Calculations on BiHgI [C2/m, monoclinic] with r²SCAN+rVV10 yield an I 5p PDOS per atom integrated over occupied states of 5.5 and a DOS-weighted average of E − E_VBM over occupied I 5p states of -2.46 eV. With r²SCAN+rVV10, we obtain for PbEu2S3 [P-3m1, trigonal] a S 3p PDOS per atom integrated over occupied states of 4.6 and a centre of gravity of the occupied S 3p states with respect to the Fermi energy of -4.04 eV. With r2SCAN, we obtain for Ni3RhAl4 [P4/mmm] a Ni 3d PDOS per atom integrated over occupied states of 9.0, a centre of gravity of the occupied Ni 3d states with respect to the Fermi energy of -2.39 eV, a Rh 4d PDOS per atom integrated over occupied states of 8.5, a centre of gravity of the occupied Rh 4d states with respect to the Fermi energy of -3.47 eV, an Al 3p PDOS per atom integrated over occupied states of 2.3 and a centre of gravity of the occupied Al 3p states with respect to the Fermi energy of -4.60 eV. Calculations on InPuSn2Br8 [P-1, triclinic] with r²SCAN+U yield a Sn 5s PDOS per atom integrated over occupied states of 1.9, a DOS-weighted average of E − E_VBM over occupied Sn 5s states of -5.43 eV, a Sn 5p PDOS per atom integrated over occupied states of 1.4, a Br 4p PDOS per atom integrated over occupied states of 5.3 and a DOS-weighted average of E − E_VBM over occupied Br 4p states of -2.55 eV.